First-principles data

LaCo₂SbAs in Fmm2, #42
functional: WC
mean density of states in a window of roughly ±0.4 eV centred on EF: 0.708 states/eV per atom
spin polarisation of the electronic states near the Fermi level: -23.09 %
largest single-site spin moment (m_max): 0.847 Bohr magnetons

CrRh₂Sn in I4/mmm, #139, uniaxially strained by -2% along [110]
functional: TM
mean density of states in a window of roughly ±0.4 eV centred on EF: 0.481 states/eV per atom
largest single-site spin moment (m_max): 2.786 Bohr magnetons

YRhPb in P4/nmm
functional: r2SCAN+SOC
mean density of states in a window of roughly ±0.4 eV centred on EF: 0.634 states/eV per atom

Mg₂ScAg₃ in P4/mmm, #123
functional: r2SCAN+D3(BJ)-ATM
mean density of states in a window of roughly ±0.4 eV centred on EF: 0.457 states/eV per atom